Simulation summary

r²SCAN+rVV10 gives an unsupported ultrathin film of rutile-phase TiO2 (P42/mnm) consisting of 4 cation planes parallel to (110) (2×1 cell, with 2 × (O added as a peroxide) on each face per 38 Å² cell) (remark: not checked against measurements; rough) a ΔE(S→T) of 2.9 eV.

ωB97M-V//ωB97X-D3(BJ) gives the SnH2Br + Br⁺ dissociation channel of isolated SnH2Br2⁺ (remark: not checked against measurements) a 0 K dissociation energy of 5.03 eV.

RPBE//rev-vdW-DF2 predicts that the surface reaction Mo(NH2)F(ads) → Mo(NH)F(ads) + H(ads) on the Mo/N-terminated (001) plane of β-Mo2N (remark: the program warned about an electronic state) has a forward activation barrier from the adsorbed reactant of 1.17 eV.

ωB97M-V//ωB97X-D3(BJ) gives the unimolecular decomposition of the free InHFCl cation to F + InHCl⁺ (remark: not checked against measurements) a 0 K dissociation energy of 1.19 eV.

r²SCAN+rVV10//rev-vdW-DF2 gives SiClI(ads) → SiI(ads) + Cl(ads) on Si-terminated tetragonal WSi2(112) (remark: not checked against measurements) a ΔE of reaction with adsorbates at infinite separation of -0.37 eV.

r²SCAN-D4//ωB97X-D3(BJ) gives the gas-phase dissociative ionization e⁻ + GeH(OMe)2 → Ge(OMe)2 + H⁺ + 2 e⁻ (remark: not checked against measurements) a thermochemical threshold Eth(0 K) of 14.82 eV.

r²SCAN+rVV10 predicts that w-Zn0.67Mg0.33O with 4.17% Sc and 2.08% compensating vacancies on the cation sublattice (stress-free, one quasi-random Zn29Mg16Sc2O48 cell, single domain) (remark: not checked against measurements) has a piezoelectric stress coefficient e31 of -0.58 C/m², a piezoelectric stress coefficient e15 of -0.42 C/m² and an effective thin-film piezoelectric coefficient e31,f of -1.84 C/m².

RPBE on r²SCAN+rVV10 geometries gives isolated Zr atom on substrate-free 1H-MoS2 single layer with two side-by-side through-thickness S divacancies (remark: not checked against measurements; a trap on the path costs more to leave; assumes that the spin changes freely; leaving the opening costs more) a permeation barrier across the sheet, referenced to the landing site of 2.61 eV.

r²SCAN+rVV10 on r²SCAN geometries predicts that an extra Co atom in amorphous Al2O3 (Fermi level at mid-gap) (remark: not checked against measurements; a learned potential made the glass) has an equilibrium charge state of 2 e.

transition-state theory on ωB97M-V//r²SCAN+rVV10 predicts that trimethoxy(phenyl)silane adsorbed on amorphous Al2O3 with 7.2×10¹⁴ OH/cm² (2.22 nm² cell, gas at 10 Pa) (remark: not checked against measurements; one patch of a glass that a learned potential made; the slab has a lower form) has a log₁₀ of the equilibrium fractional surface coverage of the undissociated molecule at 250 °C, reactions excluded of -0.8.

RPBE ΔSCF on r²SCAN+rVV10 geometries gives a Si atom (bonded to 3 Cl and Si) of intact adsorbed Si2Cl6 on Ru(0001)-(2×2) with 0.25 ML of O in hcp sites (coverage 0.99 per nm²) (remark: its lab check passed, but had no case like this; at best metastable, as a reacted form is lower) a Si 2p3/2 binding energy (referenced to the Fermi level, calibrated to one measured line) of 101.52 eV.

transition-state theory on ωB97M(2)//PBE0-D3(BJ) predicts that the gas-phase reaction SiH3(CH2SiMe3) → SiH2 + SiMe4 (remark: not checked against measurements) has a lg(k∞/s⁻¹) at T = 200 °C of -19.6, a lg(k∞/s⁻¹) at T = 300 °C of -13.8 and a lg(k∞/s⁻¹) at T = 400 °C of -9.8.